Calculations on Si₅WZr₄ (R3̄m, rhombohedral) with r²SCAN+SOC (remark: doubtful) yield a density of states within about 0.2 eV of the Fermi energy of 0.282 states/eV per atom. Calculations on MoSe₄Sn (P3m1, trigonal) (at 4 GPa) with DFT (PBE) (remark: doubtful) yield a density of states within about 0.2 eV of the Fermi energy of 0.249 states/eV per atom. Calculations on CGeSiSn (P3m1, trigonal) (+3.6% uniaxial strain along [0001]) with DFT (LDA) yield a density of states within about 0.2 eV of the Fermi energy of 0.114 states/eV per atom. Calculations on Cl₃Hf (P6₃/mcm, hexagonal) (at 0.5 GPa) with revTPSS (remark: doubtful) yield a density of states within about 0.2 eV of the Fermi energy of 0.358 states/eV per atom. Calculations on Co₄MoTi (F4̄3m, cubic) with DFT (PBE) yield a density of states within about 0.2 eV of the Fermi energy of 1.738 states/eV per atom. With DFT (LDA), we obtain for B2 AlIr (Pm-3m) (remark: doubtful) a density of states within about 0.2 eV of the Fermi energy of 0.252 states/eV per atom. Calculations on PtAgIr3 (R3m) with DFT (PBEsol) yield a density of states within about 0.2 eV of the Fermi energy of 1.208 states/eV per atom. With revPBE, we obtain for Mg2PdZn (P4/mmm) (+0.5% uniaxial strain along [001]) a density of states within about 0.2 eV of the Fermi energy of 0.312 states/eV per atom, a ΔE vs. the undeformed cell of 0.092 meV atom⁻¹ and an applied uniaxial stress (σ > 0 for tension) of 0.344 GPa.